Computed values

Formula, Space group, System, Functional, "Pair binding energy (F_{i}^{-} + F_{i}^{+} ⇌ (F_{i}-F_{i})^{0}, positive if bound) [eV]", "Pair binding energy (F_{i}^{-} + F_{i}^{-} ⇌ (F_{i}-F_{i})^{2-}, positive if bound) [eV]"
4H-SiC, P63mc, interstitial F next to interstitial F, r²SCAN, 1.76, -0.42